Computed values

HSE predicts that trigonal Rb3SrHg2F9 (No. 164) has a computed least direct gap of 3.94 eV, a computed band gap with spin-orbit coupling of 3.82 eV and a computed least direct gap with spin-orbit coupling of 3.82 eV.
GW (G₀W₀@r²SCAN) gives rhombohedral MgNiTi2O6 (No. 146) a computed least direct gap of 4.23 eV, a quasiparticle weight at valence top of 0.67 and a quasiparticle weight at conduction bottom of 0.70.
r²SCAN predicts that cubic Fr2NaAcF6 (No. 225) has a computed least direct gap of 6.90 eV, a computed band gap with spin-orbit coupling of 6.43 eV and a computed least direct gap with spin-orbit coupling of 6.63 eV.
GW (G₀W₀@r²SCAN) gives tetragonal Rb3ZnH5 (No. 140) a computed least direct gap of 5.97 eV, a quasiparticle weight at valence top of 0.78, a quasiparticle weight at conduction bottom of 0.84, a computed band gap with spin-orbit coupling of 5.90 eV and a computed least direct gap with spin-orbit coupling of 5.98 eV.
HSE predicts that OsOF5 (Pna21) has a computed least direct gap of 2.83 eV.
r²SCAN+rVV10 gives C15H12AgF3N4O3S (P-1) a computed least direct gap of 3.18 eV.
r²SCAN predicts that monoclinic Rb3NaPbO4 (No. 14) has a computed least direct gap of 2.17 eV and a computed band gap with spin-orbit coupling of 2.18 eV.
HSE predicts that trigonal RbKHgF6 (No. 156) has a computed least direct gap of 2.51 eV and a computed band gap with spin-orbit coupling of 2.39 eV.
HSE predicts that trigonal BaEuAg2P2 (No. 164) has a computed least direct gap of 0.74 eV.
HSE gives rhombohedral alite (Ca3SiO5) a computed least direct gap of 5.29 eV and a computed band gap with spin-orbit coupling of 5.29 eV.
HSE predicts that hexagonal Sm3BeCrS7 (No. 173) (remark: 4f levels left out) has a computed least direct gap of 2.11 eV.
r²SCAN+rVV10 gives monoclinic CsYGeS3 (No. 11) a computed least direct gap of 1.47 eV.
HSE gives triclinic C11H15ClN4O (No. 2) a computed least direct gap of 4.05 eV and a computed band gap with spin-orbit coupling of 4.05 eV.
HSE gives triclinic In2Ti3Se6 (No. 2) a computed least direct gap of 0.67 eV.
r²SCAN+rVV10 gives monoclinic C12H6O4S4 (No. 14) a computed least direct gap of 1.38 eV.
HSE predicts that Ba2ZrSeS3 (Immm) has a computed least direct gap of 1.37 eV and a computed band gap with spin-orbit coupling of 1.24 eV.
r²SCAN+rVV10 predicts that triclinic C5H8O3S (No. 2) has a computed least direct gap of 4.17 eV.
HSE gives orthorhombic KCuPaS3 (No. 63) a computed least direct gap of 2.11 eV.
HSE predicts that triclinic C13H16N2O6S (No. 1) has a computed least direct gap of 3.54 eV and a computed band gap with spin-orbit coupling of 3.52 eV.
HSE gives monoclinic NaCu2F6 (No. 12) a computed least direct gap of 1.01 eV.
r²SCAN+rVV10 predicts that orthorhombic C7H7I2N (No. 60) has a computed least direct gap of 3.07 eV and a computed band gap with spin-orbit coupling of 2.96 eV.
HSE gives orthorhombic KMnCl3 (No. 62) a computed least direct gap of 4.98 eV.
HSE gives Ba2EuCl7 (P21/c) a computed least direct gap of 1.98 eV.
r²SCAN+U gives orthorhombic CaLaFeO4 (No. 20) a computed least direct gap of 2.55 eV.
HSE predicts that rhombohedral Cs2Pb(CO3)2 (No. 166) has a computed least direct gap of 5.44 eV, a computed band gap with spin-orbit coupling of 4.76 eV and a computed least direct gap with spin-orbit coupling of 4.95 eV.
HSE gives Cu2MgGeTe4 (I-42m) a computed least direct gap of 0.95 eV, a computed band gap with spin-orbit coupling of 0.67 eV and a computed least direct gap with spin-orbit coupling of 0.72 eV.
HSE predicts that orthorhombic BaLaCuSe3 (No. 62) has a computed least direct gap of 1.94 eV and a computed band gap with spin-orbit coupling of 1.88 eV.
HSE predicts that TlHgV2Br8 (P1) has a computed least direct gap of 1.80 eV.
HSE predicts that trigonal CaAg2Te2 (No. 164) has a computed least direct gap of 1.83 eV, a computed band gap with spin-orbit coupling of 1.56 eV and a computed least direct gap with spin-orbit coupling of 1.56 eV.
HSE gives monoclinic Ag3In2GaSe6 (No. 5) a computed least direct gap of 1.09 eV and a computed band gap with spin-orbit coupling of 1.05 eV.
HSE gives triclinic Li2AgP4O12 (No. 2) a computed least direct gap of 2.51 eV.
HSE predicts that trigonal Hf(HPO3)2 (No. 164) has a computed least direct gap of 6.71 eV, a computed band gap with spin-orbit coupling of 6.68 eV and a computed least direct gap with spin-orbit coupling of 6.68 eV.